Calculated properties

SrMg₂Si₂ (I4/mmm) by DFT-r2SCAN -> heat of formation -0.38 eV per atom
V₃Au (Cmmm) by DFT-r2SCAN -> unscreened Drude plasma frequency ħω_p 2.82 eV, lowest bulk plasmon energy 11.11 eV, −ε1/ε2 at 633 nm 0.10, fraction of incident sunlight absorbed by an opaque specimen 38 %, light transmittance τv of a 10 nm layer 18 %, mean imaginary part of the interband dielectric function from 800 to 2500 nm 57
Ti2AlC (R3m) by DFT-r2SCAN -> Ti 3d partial density of states at the Fermi level per eV per Ti atom 0.51, Al 3p partial density of states at the Fermi level per eV per Al atom 0.12, C 2p partial density of states at the Fermi level per eV per C atom 0.024
SrNb₂F₁₁ (Ibam) by DFT-r2SCAN -> mass per unit volume 3.73 g/cc
MnTaO₃F (P1̄) by r²SCAN+U -> electron DOS effective mass 4.8 mₑ, CB effective density of states at 300 K 2.6e+20 cm^-3, energy of the next same-spin conduction band above the lowest conduction band 0.10 eV, mh 7.7 mₑ, valence band DOS mass 8.1 mₑ, effective density of states at the valence band edge at 300 K 5.8e+20 cm^-3
CuSnTeO₆ (C2/c) by r²SCAN+U -> cell volume per atom 11.8 Å³/atom
K₂CeI₆ (R3̄) by r²SCAN+rVV10 -> heat of formation -1.47 eV per atom
CaCu₈Sn₃ (P3m1) by DFT-r2SCAN -> zz component of the Ca electric-field-gradient tensor in its principal axis system -0.39 ×10²¹ V/m², Ca quadrupolar asymmetry parameter ηQ 0.00, magnitude of CQ(Ca) 0.386 MHz, highest nuclear quadrupole resonance frequency of calcium 0.083 MHz
BaPd₂Bi (Pmmn) by r²SCAN+rVV10 -> unscreened Drude plasma frequency ħω_p 3.51 eV, lowest of the three principal unscreened plasma energies 1.71 eV, lowest bulk plasmon energy 10.40 eV, fraction of incident sunlight absorbed by an opaque specimen 54 %, light transmittance τv of a 10 nm layer 36 %, width of the hyperbolic region 0.19 eV
Ba₂MgGa₃ (Imm2) by DFT-r2SCAN -> distance between nearest gallium atoms 2.56 Å, Mg–Ga nearest-neighbor distance 2.85 Å, Ba–Ga nearest-neighbor distance 3.54 Å
Mn2TaGe (I4/mmm) by DFT-r2SCAN -> Mn 3d partial density of states at the Fermi level per eV per Mn atom 0.65, Ta 5d partial density of states at the Fermi level per eV per Ta atom 0.55, Ge 4s partial density of states at the Fermi level per eV per Ge atom 0.011, Ge 4p partial density of states at the Fermi level per eV per Ge atom 0.18
Ca₃Rh₃Zn (Cmcm) by DFT-r2SCAN -> mean Bader charge on calcium atoms 1.32 e, mean Bader charge on rhodium atoms -1.29 e, mean Bader charge on zinc atoms -0.07 e
Ca₄BiPO (I4mm) by r²SCAN shifted to the HSE06 gap -> long-wavelength refractive index 2.71, high-frequency dielectric constant ε∞ 7.33, real part of the complex refractive index at 589 nm 3.16, static electronic birefringence 0.063, birefringence value (Δn) at λ = 589 nm 0.231, direct absorption edge (α = 1 μm⁻¹) 1.90 eV
Ce₂PbAt₂ (P3̄m1) by r²SCAN+rVV10 -> mean Bader charge on cerium atoms 1.55 e, mean Bader charge on lead atoms -1.78 e, mean Bader charge on astatine atoms -0.66 e
CuAu₂PS₄ (P1) by r²SCAN with spin–orbit coupling -> valence-band spin-splitting energy 15 meV, valence-band linear Rashba/Dresselhaus spin-splitting coefficient 0.19 eV Å, conduction-band spin splitting 25 meV, CB spin-splitting coefficient α 0.53 eV Å
AgCrF₄ (Pmna) by r²SCAN+U shifted to the HSE06 gap -> refractive index at 589 nm for light polarized along a 1.63, index of refraction along b at a wavelength of 589 nm 1.71, c-axis refractive index at 589 nm 1.67
TiCrAl₆ (P4/mmm) by DFT-r2SCAN -> mean imaginary part of the interband dielectric function from 800 to 2500 nm 38
Cs₂LiPa₂Se₆ (C2/m) by r²SCAN+rVV10 -> Pa–Se nearest-neighbor distance 2.80 Å, Li–Se nearest-neighbor distance 2.91 Å, Cs–Se nearest-neighbor distance 3.58 Å
Cs3AcU2S9 (P-3m1) by r²SCAN+rVV10 shifted to the HSE06 gap -> long-wavelength refractive index 2.74, high-frequency dielectric constant ε∞ 7.53, real part of the complex refractive index at 589 nm 2.32, static electronic birefringence 0.098, birefringence value (Δn) at λ = 589 nm 1.100, direct absorption edge (α = 1 μm⁻¹) 1.53 eV
SrMnCoAs₂ (I4̄m2) by DFT-r2SCAN -> Pugh's ductility index (B/G) 2.05, P-wave velocity VP 3.98 km s⁻¹, transverse sound velocity 2.17 km s⁻¹, average elastic wave velocity vm 2.42 km s⁻¹, θD 263 K, glass limit of κ_lat 0.62 W m⁻¹ K⁻¹
Ba₂Zn₂Ga₃ (C2/m) by DFT-r2SCAN -> cell volume per atom 26.8 Å³/atom
Cs2Na2TiTe4 (C222) by r²SCAN+rVV10 shifted to the HSE06 gap -> long-wavelength refractive index 2.20, high-frequency dielectric constant ε∞ 4.83, real part of the complex refractive index at 589 nm 2.53, static electronic birefringence 0.099, birefringence value (Δn) at λ = 589 nm 0.166, direct absorption edge (α = 1 μm⁻¹) 2.29 eV
CsPu(SO₄)₂ (P1̄) by r²SCAN shifted to the HSE06 gap -> long-wavelength refractive index 1.58, high-frequency dielectric constant ε∞ 2.49, real part of the complex refractive index at 589 nm 1.59, static electronic birefringence 0.015, birefringence value (Δn) at λ = 589 nm 0.016, Abbe number 72
Sc₃Mo₄ (I4/mmm) by DFT-r2SCAN -> interband part of Im ε(ω) at a photon energy of 3 eV 21, interband part of Im ε(ω) at a photon energy of 5 eV 12
KLaO₂ (R3̄m) by DFT-r2SCAN -> K 3p electron count per atom (filled states) 6.0, occupied K 3p band centre relative to the VBM -12.34 eV, La 5d electron count per atom (filled states) 1.2, occupied La 5d band centre relative to the VBM -1.30 eV, La 4f electron count per atom (filled states) 0.2, occupied La 4f band centre relative to the VBM -0.49 eV
Ti₃NiIr₂InAl₂ (Amm2) by DFT-r2SCAN -> Ni–Al nearest-neighbor distance 2.40 Å, Ni–In nearest-neighbor distance 2.57 Å, Ti–Ni nearest-neighbor distance 2.59 Å, Ti–Ir nearest-neighbor distance 2.60 Å
La2YAlN (P4/mmm) by r²SCAN+rVV10 -> Y–N nearest-neighbor distance 2.40 Å, La–N nearest-neighbor distance 2.54 Å, La–Al nearest-neighbor distance 3.49 Å
Ag(C4H4N2)(NO2) (C2/c) by r²SCAN+rVV10 -> N 2p electron count per atom (filled states) 3.0, occupied N 2p band centre relative to the VBM -5.31 eV, H 1s electron count per atom (filled states) 0.6, occupied H 1s band centre relative to the VBM -6.57 eV
Ti₄Fe₃Co₂ (P3̄m1) by r²SCAN with spin–orbit coupling -> cobalt orbital moment m_orb for S ∥ c 0.046 Bohr magnetons, orbital contribution to the Co magnetic moment with spins oriented along the a axis 0.049 Bohr magnetons
CsRbSnSe₃ (C2/m) by r²SCAN+rVV10 -> Sn–Se nearest-neighbor distance 2.47 Å, Rb–Se nearest-neighbor distance 3.34 Å, Cs–Se nearest-neighbor distance 3.62 Å
Ba3Si2N4 (Imma) by DFT-r2SCAN -> electron population outside the atomic regions per formula unit 0.12
SrH₄P₂O₆ (P1̄) by r²SCAN+rVV10 -> electron effective mass m* 2.50 mₑ